Q: What does rev-vdW-DF2//r²SCAN+rVV10 give for the etch step *Sn + *OH + HCl(g) → *Sn-Cl + H2O(g) (HCl turning OH into H2O; once the site has reacted with 1 HCl) on clean rutile SnO<sub>2</sub>(110) surface (simulation cell of 1.29 nm²) (remark: not checked against measurements; a better way to the gas may need less; sensitive to the slab's thickness)?
A: The E<sub>des</sub> of the gaseous product is 2.01 eV.

Q: What does r²SCAN+rVV10 give for single-layer α-In<sub>2</sub>Se<sub>3</sub>-structured Ga<sub>2</sub>Se<sub>2</sub>Te with atomic planes Se/Ga/Te/Ga/Se from the bottom up (initialized polar with the tetrahedrally coordinated metal underneath the octahedrally coordinated one, then relaxed) (remark: not checked against measurements; rough, as the gap is nearly or fully closed; the polar form is unstable; another form is lower than the polar one)?
A: The E<sub>v</sub>(Γ) vs. top-surface vacuum level is -5.347 eV and the E<sub>CBM</sub> at Γ w.r.t. the vacuum above the top surface is -5.220 eV.

Task: estimate the transition-state theory on RPBE with r²SCAN+rVV10's prefactor result for Bi/Au(111) (single adatom, B step, triangular microfacet) (remark: the same calculation in r2SCAN+rVV10 missed its lab check on barriers).
Answer: jump rate per path parallel to the step at its foot, 25 °C 1.2e+06 s⁻¹, jump rate per path parallel to the step at its foot, 100 °C 1.9e+07 s⁻¹, jump rate per path parallel to the step at its foot, 250 °C 4.4e+08 s⁻¹ and jump rate per path parallel to the step at its foot, 400 °C 2.5e+09 s⁻¹

Task: estimate the r²SCAN+rVV10 result for initially bare monoclinic HfO2(-111), after adsorbing 5.3 HCl per nm² (1.31 nm² cell) (remark: a rebuilt layer, which a real surface needn't reach).
Answer: number of broken back bonds per cell 6

Task: estimate the transition-state theory on HSE06-D3(BJ)//r²SCAN+rVV10 result for the reaction O-GaMe2* + O → O-GaOMe* + Me (ligand's substitution by a radical; following O-H* + GaMe3 → O-GaMe2* + CH4; the grafted Ga is bonded to one O and one OH of the surface) on (010)-oriented β-Ga<sub>2</sub>O<sub>3</sub> with a hydroxylated surface, 5.8 terminal and 5.8 bridge-bonded OH per nm² (A = 1.37 nm² per surface cell) (remark: not checked against measurements; a lower path may exist).
Answer: log10 of the reaction rate per free site in s⁻¹ from the gas at 1 Torr and 100 °C 2.6, log10 of the reaction rate per free site in s⁻¹ from the gas at 1 Torr and 200 °C 3.0, log10 of the reaction rate per free site in s⁻¹ from the gas at 1 Torr and 300 °C 3.2, log10 of the reaction rate per free site in s⁻¹ from the gas at 1 Torr and 400 °C 3.4, log₁₀ of the first-order rate constant for reaction from the adsorbed state, in s⁻¹, at 100 °C 7.2 and log₁₀ of the first-order rate constant for reaction from the adsorbed state, in s⁻¹, at 200 °C 8.4

Q: What does DFT (PBEsol) give for the band of the symmetric C-H stretch of CH3 bonded to N (6 modes per cell) at the reacting site after the step C-H* + Hf(NMe2)4 → C-Hf(NMe2)3* + HNMe2 on diamond (111) face with all top-layer carbon atoms singly terminated by hydrogen (in-plane cell area of 0.9 nm²) (remark: the product may have lower forms)?
A: The d<sub>avg</sub> of the bonds involved in the stretching mode is 1.113 angstrom.

Q: What does r²SCAN ΔSCF on r²SCAN+rVV10 geometries give for an F atom (bonded to 2 In of the surface; F-surface In 2.21 to 2.30 Å) of reacted NF3 (split into NO (with O from the slab, on O) and 3 × F (on In)) on clean bixbyite In<sub>2</sub>O<sub>3</sub>(111) surface (areal coverage of 0.56 per square nanometer) (remark: not checked against measurements; other products may be lower)?
A: The F 1s BE shift (reference: F attached to N in NF<sub>3</sub> vapor) is -5.13 eV, the F 1s BE shift, initial-state part (reference: F bonded to N in gas-phase NF<sub>3</sub>) is -2.84 eV and the final-state component ΔE<sub>final</sub> of the F 1s shift from F bonded to N in NF<sub>3</sub> gas is -2.29 eV.

Task: estimate the hybrid DFT (HSE06) result for C<sub>B</sub>–V<sub>B</sub> in cubic BN (net charge 0, S = 1 spin state, roughly Cs-symmetric).
Answer: summed spin population Σρ(B) -0.03 electrons, summed spin population Σρ(C) 0.00 electrons and summed spin population Σρ(N) 2.03 electrons

Task: estimate the r²SCAN on HSE06 geometries result for the point defect Cd<sub>Ge</sub> in rutile GeO<sub>2</sub> (P4<sub>2</sub>/mnm) (charge -1, spin 1/2, about D2h symmetry, nucleus: O with 2 Ge at 1.79 Å and 1 Cd at 2.11 Å, 2.11 Å from the atom with the most spin, mean of 2 alike) (remark: in a test radical the isotropic part was over 25% off the all-electron value).
Answer: isotropic part of the ¹⁷O hyperfine tensor 6.88 MHz and ¹⁷O dipolar hyperfine coupling T (A∥ = a<sub>iso</sub> + 2T) -0.04 MHz

Task: estimate the r²SCAN+rVV10//rev-vdW-DF2 result for cyclo[CH2CH2CHCHCH] adsorbed on Si-terminated ZrSi2(021) (axes c < a < b) (remark: the same calculation in rev-vdW-DF2 missed its lab check).
Answer: reaction energy of formation from gaseous CH<sub>4</sub> and gaseous H<sub>2</sub> 4.64 eV

Task: estimate the harmonic transition-state theory on RPBE//rev-vdW-DF2 result for the reaction MeCpH* → (MeCp)* + H* on Al-terminated D023-ZrAl3(110) (MeCpH: 1-methylcyclopentadiene).
Answer: log10(k<sub>f</sub>/s⁻¹) at 200 °C 5.8, log10(k<sub>f</sub>/s⁻¹) at 300 °C 7.2, log10(k<sub>f</sub>/s⁻¹) at 400 °C 8.3, log10 of the site-normalized backward rate constant in s⁻¹ at unit coverages, 300 °C 2.2 and common logarithm of the reaction probability per molecule striking the surface from the gas at 300 °C -9.6

Q: What does HSE06 on r²SCAN geometries give for an O atom (bonded to 3 In; to 2 In and 2 Zn without the defect; 1.76 Å from the defect) at an O vacancy with two H 4.3 Å away (charge 0; as two H on metals; the missing O was bonded to 4 In; the metals nearest to the vacant site are In at 2.2 Å, In at 2.7 Å, In at 2.7 Å, In at 2.9 Å and Zn at 3.0 Å) in amorphous indium zinc oxide with an atomic In:Zn ratio of 1:2 (remark: such values missed their lab check; a learned potential made the glass; includes a lasting rearrangement of the glass)?
A: The NQCC C_Q for ¹⁷O is 4.67 MHz.

Task: estimate the HSE06 on r²SCAN geometries result for a Zn atom (bonded to 5 O; to 4 O without the defect; 3.46 Å from the defect) at interstitial H (charge +1; as a hydroxyl; nearest metals Zn at 2.3 Å, Zn at 2.5 Å, Zn at 2.5 Å, Zn at 2.6 Å and Ga at 2.8 Å) in amorphous In-Ga-Zn oxide (In:Ga:Zn = 2:1:3) (remark: such values missed their lab check; a learned potential made the glass; the sign means little, as η is near 1).
Answer: nuclear quadrupole coupling constant C_Q of ⁶⁷Zn -11.4 MHz

Task: estimate the r²SCAN+rVV10//rev-vdW-DF2 result for the elementary step NiHCl* + * → NiCl* + H* on Ni<sub>2</sub>Al<sub>3</sub>(10-11) with Al termination (remark: the same calculation in rev-vdW-DF2 missed its lab check).
Answer: forward activation barrier from the adsorbed reactant 0.53 eV

Task: estimate the TASK on r²SCAN+rVV10 geometries result for a wurtzite-type Al<sub>0.67</sub>Sc<sub>0.33</sub>N(0001) capacitor with Ti-terminated TiN(111) electrodes at zero bias (8 cation planes thick, ordered alloy with zigzag chains of the rarer cation, rock-salt TiN strained to fit the film, single domain, with Y in place of all the outermost cations at its top interface, polarized away from the top interface) (remark: not checked against measurements; the electrode is strained by up to 5.6%; carriers spilled into the film in r2SCAN+rVV10, so barriers and fields reflect a pinned band edge, not the interface).
Answer: E<sub>⊥</sub> in the film (normal to the film plane, negative if opposing P) 16.8 MV/cm

Q: What does r²SCAN molecular dynamics give for one impact of a neutral 50 eV Ar atom on clean Mo(110) (angle to normal: 75°, impact parameters: 1.83 Å and 1.43 Å (two top-layer Mo atoms), slab temperature: 0 K, depth origin: topmost host atom, positive downward) (remark: one trajectory, not a mean)?
A: The projectile depth position (t = 0.8 fs) is -4.18 angstrom, the projectile depth position (t = 5 fs) is -4.01 angstrom, the projectile depth position (t = 9.2 fs) is -3.85 angstrom, the projectile depth position (t = 13.4 fs) is -3.68 angstrom, the projectile depth position (t = 17.6 fs) is -3.52 angstrom and the projectile depth position (t = 21.8 fs) is -3.35 angstrom.

Q: What does DFT (r2SCAN) give for Cl at a vacancy trap on the Al sublattice of Ta<sub>2</sub>AlC (P6<sub>3</sub>/mmc) (chlorine with 3 Ta in its first coordination shell) (remark: rough, from a coarse k-mesh)?
A: The Ω<sub>rel</sub> is 5.7 Å^3.

Q: What does RPBE give for F2 adsorbed on bare TiN(111), ending in Ti (coverage 1.08 per nm², reacted: split into 2 × F (on Ti), 1 F-F bond opened) (remark: the slab's magnetism is unchecked)?
A: The shortest F_ads–Ti_surf bond distance is 2.16 angstrom.

Task: estimate the r²SCAN + harmonic transition-state theory result for a Si-centred dangling bond with O₂Si back-bonds near the interface of SiO<sub>2</sub> grown on Si(111) (1.4 Å into the amorphous SiO2 from interface 1, total charge +1, reaction: Si-H + H in a bond of the channel → bare Si + H2) (remark: one path at one site in one model; the reactants have a lower arrangement; only H's modes are counted; no tunnelling; the same calculation in HSE06 missed its lab check).
Answer: k<sub>f</sub>,H/k<sub>f</sub>,D at 125 °C 3.4 and k<sub>f</sub>,H/k<sub>f</sub>,D at 400 °C 2.1

Q: What does r²SCAN on r²SCAN+rVV10 geometries give for a surface N atom (bonded to 2 H and Si, and to Si of the adsorbate; donating an H bond to N; level with the adsorbate-free surface's top heavy atom; one of 2 alike) beside intact adsorbed SiCl4 on Si<sub>3</sub>N<sub>4</sub>(10-10) (β phase, NH<sub>2</sub>: 4.5 nm⁻², NH: 4.5 nm⁻²) (areal coverage of 0.76 per square nanometer)?
A: The net Bader charge of the nitrogen atom in the ground state is -1.76 e, the final-state Bader charge of N, including the core-hole charge is -1.58 e and the highest minus lowest initial-state N 1s core-level shift (CLS) among like atoms is 0.18 eV.

Task: estimate the PBEsol on HSE06 geometries result for Al<sub>Zr</sub>–Cl<sub>O</sub> in baddeleyite (ZrO<sub>2</sub>) (charge +1, spin 1/2, on the O site with 3 Zr at a mean 2.09 Å, about C1 symmetry, nucleus: Cl with 1 Al at 2.31 Å, 2 Zr at 2.52 to 2.55 Å and 1 O at 2.63 Å, part of the defect, 2.63 Å from the atom with the most spin) (remark: this charge is never the stable one; the isotropic part lacks core polarization; in a test radical the isotropic part was over 25% off the all-electron value).
Answer: a<sub>iso</sub>(³⁵Cl) 6.60 MHz and A<sub>aniso</sub>(³⁵Cl) (A∥ = A<sub>iso</sub> + 2A_aniso) 13.7 MHz

Task: estimate the DFT (r2SCAN) result for N<sub>Se</sub>–Ta<sub>W</sub> in 2H-WSe<sub>2</sub> (2H polytype, at the measured lattice, charge 0, Cs symmetry, local vibrational mode: the highest of 4).
Answer: isotopic shift in harmonic frequency on replacing the defect's ¹⁴N with ¹⁵N -20.1 cm⁻¹

Task: estimate the one-shot HSE06 on r²SCAN+rVV10 orbitals and geometries result for a freestanding (001)-oriented Hf<sub>0.5</sub>Zr<sub>0.5</sub>O<sub>2</sub> thin film 6 cation layers thick, cut from the ferroelectric orthorhombic Pca2_1 phase (polarization parallel to c, Hf and Zr on alternate planes, 1×2 cell, 2 × (OH⁻ added at the polarization's positive face, H⁺ added at its negative face), 1 Ba substituting Hf and 1 O vacancy per 53 Å² cell, dopants in the outermost cation layer at the polarization's positive face) (remark: not checked against measurements; includes a lasting rearrangement of the host).
Answer: solution energy per Ba, taking up rock-salt BaO and giving off monoclinic HfO<sub>2</sub> -1.867 eV per Ba

Task: estimate the HSE06 on r²SCAN geometries result for a Zn atom (bonded to 5 O; to 4 O without the defect; 2.61 Å from the defect) at an O vacancy (charge +2; the missing O was bonded to 1 Ga and 2 Zn; nearest metals Ga at 2.2 Å, Zn at 2.4 Å, Zn at 2.6 Å, Ga at 3.2 Å and Ga at 3.5 Å) in amorphous In-Ga-Zn oxide (In:Ga:Zn = 1:4:1) (remark: such values missed their lab check; a learned potential made the glass; includes a lasting rearrangement of the glass).
Answer: nuclear quadrupole coupling constant C_Q of ⁶⁷Zn -34.5 MHz